gas-phase formation of InClF2 and HCl from InCl2F and HF by protonolysis by collision-limit rate theory on ωB97M-V//ωB97X-D3(BJ) (remark: this method missed its lab check on rates; no saddle was found, and the real rate may be far lower) => log10 of an upper bound on the reaction probability per collision (100 °C, high-pressure limit) -7.7, log10 of an upper bound on the reaction probability per collision (200 °C, high-pressure limit) -6.1, log10 of an upper bound on the reaction probability per collision (300 °C, high-pressure limit) -5.0, log10 of an upper bound on the reaction probability per collision (400 °C, high-pressure limit) -4.2
SiH3N(CH2)(CH3) + HBr abstraction channel of the gas-phase Br + SiH3N(CH3)2 reaction by collision-limit rate theory on ωB97M-V//ωB97X-D3(BJ) (remark: no saddle was found, and the real rate may be far lower) => log10 of an upper bound on the reaction probability per collision (100 °C, high-pressure limit) -1.4, log10 of an upper bound on the reaction probability per collision (200 °C, high-pressure limit) -0.7, log10 of an upper bound on the reaction probability per collision (300 °C, high-pressure limit) -0.4, log10 of an upper bound on the reaction probability per collision (400 °C, high-pressure limit) -0.2
the gas-phase ligand exchange HfH2I2 + SiH4 → HfH3I + SiH3I by collision-limit rate theory on ωB97M-V//ωB97X-D3(BJ) (remark: not checked against measurements; no saddle was found, and the real rate may be far lower; a second search found a slower path, over a saddle) => log10 of an upper bound on the reaction probability per collision (100 °C, high-pressure limit) -16.7, log10 of an upper bound on the reaction probability per collision (200 °C, high-pressure limit) -13.0, log10 of an upper bound on the reaction probability per collision (300 °C, high-pressure limit) -10.6, log10 of an upper bound on the reaction probability per collision (400 °C, high-pressure limit) -8.9
gas-phase formation of Sc(CH3CH2O)Cl2 and HCl from ScCl3 and CH3CH2OH by protonolysis by collision-limit rate theory on ωB97M-V//ωB97X-D3(BJ) (remark: this method missed its lab check on rates; no saddle was found, and the real rate may be far lower; the pair may be trapped as a complex) => log10 of an upper bound on the reaction probability per collision (100 °C, high-pressure limit) -1.1, log10 of an upper bound on the reaction probability per collision (200 °C, high-pressure limit) -0.9, log10 of an upper bound on the reaction probability per collision (300 °C, high-pressure limit) -0.8, log10 of an upper bound on the reaction probability per collision (400 °C, high-pressure limit) -0.7
gas-phase formation of RhH2Cl and HCl from RhHCl2 and H2 by protonolysis by collision-limit rate theory on ωB97M-V//ωB97X-D3(BJ) (remark: this method missed its lab check on rates; no saddle was found, and the real rate may be far lower; one step's saddle wasn't found in DFT; the pair may lose H2 instead; needs a change of spin, so may be far slower) => log10 of an upper bound on the reaction probability per collision (100 °C, singlet path, high-pressure limit) -1.5, log10 of an upper bound on the reaction probability per collision (200 °C, singlet path, high-pressure limit) -1.2, log10 of an upper bound on the reaction probability per collision (300 °C, singlet path, high-pressure limit) -1.0, log10 of an upper bound on the reaction probability per collision (400 °C, singlet path, high-pressure limit) -0.9